r2SCAN+U+rVV10 run on TlMgMnCl₅ (C2/c) finished: mean Bader atomic volume of thallium = 31.0 Å^3, mean Bader atomic volume of magnesium = 5.6 Å^3, mean Bader atomic volume of manganese = 14.1 Å^3, mean Bader atomic volume of chlorine = 31.7 Å^3
r²SCAN run on Ti₂Zn (Cmcm) finished: mean Bader atomic volume of titanium = 14.8 Å^3, mean Bader atomic volume of zinc = 18.6 Å^3
r²SCAN run on TiNi₉Sb₂ (P4/mmm) finished: mean Bader atomic volume of titanium = 8.9 Å^3, mean Bader atomic volume of nickel = 11.7 Å^3, mean Bader atomic volume of antimony = 16.2 Å^3
r²SCAN run on Y₁₀RuGa₃ (P6₃/mmc) finished: mean Bader atomic volume of yttrium = 21.9 Å^3, mean Bader atomic volume of ruthenium = 36.9 Å^3, mean Bader atomic volume of gallium = 36.4 Å^3
r²SCAN run on Ba₄ScWReO₁₂ (R3m) finished: mean Bader atomic volume of barium = 21.7 Å^3, mean Bader atomic volume of scandium = 8.3 Å^3, mean Bader atomic volume of tungsten = 8.6 Å^3, mean Bader atomic volume of rhenium = 8.6 Å^3, mean Bader atomic volume of oxygen = 13.0 Å^3
r2SCAN+rVV10 run on Hg3Se2S (Cc) finished: mean Bader atomic volume of mercury = 26.6 Å^3, mean Bader atomic volume of selenium = 30.4 Å^3, mean Bader atomic volume of sulfur = 26.4 Å^3
r²SCAN run on Ca3Zn2Ga9 (Immm) finished: mean Bader atomic volume of calcium = 13.9 Å^3, mean Bader atomic volume of zinc = 17.6 Å^3, mean Bader atomic volume of gallium = 21.1 Å^3
r²SCAN run on Ti₂Co₅SiB₂ (P4/mbm) finished: mean Bader atomic volume of titanium = 9.0 Å^3, mean Bader atomic volume of cobalt = 11.4 Å^3, mean Bader atomic volume of silicon = 11.6 Å^3, mean Bader atomic volume of boron = 7.8 Å^3
r²SCAN run on Ni₈Ge₂Si (C2/m) finished: mean Bader atomic volume of nickel = 10.9 Å^3, mean Bader atomic volume of germanium = 12.6 Å^3, mean Bader atomic volume of silicon = 10.9 Å^3
r²SCAN run on Sc₆CuSn₂ (P6̄2m) finished: mean Bader atomic volume of scandium = 14.5 Å^3, mean Bader atomic volume of copper = 34.4 Å^3, mean Bader atomic volume of tin = 40.4 Å^3
r2SCAN+rVV10 run on Zr₂TiTe₆ (C2/m) finished: mean Bader atomic volume of zirconium = 14.9 Å^3, mean Bader atomic volume of titanium = 11.2 Å^3, mean Bader atomic volume of tellurium = 37.8 Å^3
r2SCAN+rVV10 run on Cd₂SbP₂I (C2/c) finished: mean Bader atomic volume of cadmium = 21.6 Å^3, mean Bader atomic volume of antimony = 29.6 Å^3, mean Bader atomic volume of phosphorus = 23.4 Å^3, mean Bader atomic volume of iodine = 42.8 Å^3
r²SCAN run on HfZrPd₄In₂ (P6̄m2) finished: mean Bader atomic volume of hafnium = 14.9 Å^3, mean Bader atomic volume of zirconium = 14.8 Å^3, mean Bader atomic volume of palladium = 20.3 Å^3, mean Bader atomic volume of indium = 18.3 Å^3
r²SCAN run on Hf₂Co₃Ni₄ (Fmmm) finished: mean Bader atomic volume of hafnium = 12.7 Å^3, mean Bader atomic volume of cobalt = 12.0 Å^3, mean Bader atomic volume of nickel = 13.0 Å^3
r2SCAN+U run on SrVMoO₆ (P1) finished: mean Bader atomic volume of strontium = 17.5 Å^3, mean Bader atomic volume of vanadium = 7.0 Å^3, mean Bader atomic volume of molybdenum = 8.6 Å^3, mean Bader atomic volume of oxygen = 14.8 Å^3
r²SCAN run on Mg₂Pt₉Sn (P4/mmm) finished: mean Bader atomic volume of magnesium = 4.9 Å^3, mean Bader atomic volume of platinum = 18.1 Å^3, mean Bader atomic volume of tin = 13.4 Å^3